Simulation summary

compound	symmetry	system	theory	result
AgNpBr5	#15	-	r2SCAN+U	formation energy -1.25 eV per atom
ScIn2CrS6	#146	-	DFT (r2SCAN)	bulk modulus 88 GPa
NaGaSeS	#9	-	r2SCAN+rVV10 shifted to the HSE06 gap	refractive index at long wavelengths 2.22; electronic permittivity 4.92; refractive index at 589 nm 2.33; birefringence at long wavelengths 0.127; birefringence at 589 nm 0.137; Abbe number 15
PtGe2Te2S2	C2/m	-	r2SCAN+rVV10	hole density of states mass 1.1 m_e; effective density of valence states at 300 K 3.1e+19 per cm³; distance to the next valence band 0.29 eV
Am	#225	-	DFT (r2SCAN)	colour CIELAB (L*) 80; colour CIELAB (a*) -1; colour CIELAB (b*) 1; colour CIELAB (C*) 1
C14H19NO4S	P21	-	r2SCAN+rVV10	electron mass (along b) 3.7 m_e; electron mass (at 11° from [10−1]) 4.8 m_e; electron mass (at 22° from the normal to the bc plane) 14 m_e
AgCu2PdCl8	#10	-	r2SCAN+U+rVV10	volume 22.7 Å³ per atom
Cs2CeAs2O6	#12	-	hybrid DFT (HSE06)	computed least direct gap 2.51 eV; computed band gap with spin-orbit coupling 2.43 eV
Sr2CaAu4Al3	#115	-	DFT (r2SCAN)	interband ε2 (3 eV) 6.3; interband ε2 (5 eV) 4.8
LaCr4Am3O12	#6	-	r2SCAN+U shifted to the HSE06 gap	refractive index at long wavelengths 2.24; electronic permittivity 5.02; refractive index at 589 nm 2.34; birefringence at long wavelengths 0.044; birefringence at 589 nm 0.071; Abbe number 12
GdYS2F2	#99	155Gd Mössbauer spectrum	DFT (r2SCAN)	isomer shift against a source in SmPd3 (Gd) 0.60 mm/s; quadrupole coupling (Gd) 1.50 mm/s; field gradient Vzz (Gd) 3.40 ×10²¹ V/m²; field gradient's asymmetry (Gd) 0.01
Ba2SnAsP	#11	-	r2SCAN+rVV10 shifted to the HSE06 gap	refractive index at 589 nm (nearly perpendicular to the ab plane) 3.48; refractive index at 589 nm (along b) 3.91; refractive index at 589 nm (at 3° from a) 4.51
TaNb2Rh	P42/mmc	-	DFT (r2SCAN)	mean interband ε2 from 800 to 2500 nm 64
NiInTiSe3	#11	-	DFT (r2SCAN)	states at the Fermi level per eV per atom of its element (Ni 3d) 1.15; states at the Fermi level per eV per atom of its element (In 5s) 0.13; states at the Fermi level per eV per atom of its element (In 5p) 0.050; states at the Fermi level per eV per atom of its element (Ti 3d) 0.49; states at the Fermi level per eV per atom of its element (Se 4p) 0.26
YScB4	#191	-	DFT (r2SCAN)	interband ε2 (0.5 eV) 7.5; interband ε2 (0.75 eV) 3.1; interband ε2 (1 eV) 2.2; interband ε2 (1.25 eV) 2.6; interband ε2 (1.5 eV) 3.9; interband ε2 (2 eV) 9.4
RbCdBrCl2	#123	-	r2SCAN+rVV10	nearest neighbours (Cd–Cl) 2.59 Å; nearest neighbours (Cd–Br) 2.73 Å; nearest neighbours (Rb–Br) 3.66 Å